Within r2SCAN+rVV10, an unsupported (001) nanosheet comprising 6 cationic layers of orthorhombic Pca21-HfO2 (polar axis along c, 1×2 supercell, positive face with 2 added OH⁻ and negative face with 2 added H⁺, 1 substitutional Al on Hf and 1 substitutional F on O per 52 Å² cell, dopants in the middle layers) (remark: not checked against measurements; includes a rearrangement of a face; sensitive to the arrangement of H; its sign can depend on which middle layer the dopants took) is found to have a change on doping in the vacuum-level step (polarization's positive face minus polarization's negative face) of -1.65 eV.